DFT results

According to PET-MAD-S 1.6+D3(BJ) (machine-learned potential), ordered In₀.₈₇₅Ga₀.₁₂₅Te₀.₁₂₅Se₀.₈₇₅ [P3m1, #156] has a wavenumber of the lowest-lying optical phonon at the Brillouin zone centre (negative if imaginary) of 12.20 cm⁻¹.